Calculated properties

crystal & case & theory & remark & result \\
\hline
zincblende gallium(III) arsenide & Rh dopant on a Ga site (Rh$_{Ga}$), spin state with total moment 1 μB for defect charge +1 and 2 μB for defect charge 0 & r2SCAN meta-GGA & the spin is unsure; such barriers missed their lab check, and real ones can be far lower & Marcus barrier height for electron trapping at the defect with charge +1 0.66 eV; Marcus barrier height for hole trapping at the defect with charge 0 0.10 eV \\
H$_{3}$O⁺-assisted Ge–O cleavage by aqueous HF in Ge(OH)F$_{2}$-OSiH$_{3}$ (a cluster model of oxidized SiGe) & 3 additional explicit water molecules, 1 M preassociated etchant, associative pathway & LC-ωPBE-D3(BJ)/SMD//B3LYP-D4 & this method missed its lab check; in ωB97M-V/SMD it lies below a neighboring minimum, so is no barrier from that side & Gibbs free energy of the first transition state (Ge-F bond formation and H transfer) relative to the separated reactants at 25 °C 32.9 kJ/mol; G$_{rel}$ of the 3rd TS (2 H transfers, T = 25 °C, separated reactants as reference) -6.9 kJ/mol \\